r²SCAN on r²SCAN+rVV10 geometries run on Cu(111) (clean surface), Zr atom (bonded to 4 Br, and to 3 Cu of the surface) of intact adsorbed ZrBr4, θ = 1.14 nm⁻² finished: ground-state q_Bader(Zr) = 1.91 e, Bader atomic charge q(Zr) in the core-hole final state, hole charge counted = 1.50 e, number of electrons gained by the adsorbate on core-hole formation from Bader analysis, which overestimates the charge transfer = 1.21
r²SCAN+rVV10 run on wurtzite ZnO with Ca on 25% of the cation sites, stress-free, one quasi-random Zn36Ca12O48 cell, single domain (remark: not checked against measurements) finished: piezoelectric tensor element e33 = 1.83 C/m², piezoelectric tensor element e31 = -0.64 C/m², piezoelectric tensor element e15 = -0.45 C/m², e31,f = -2.01 C/m²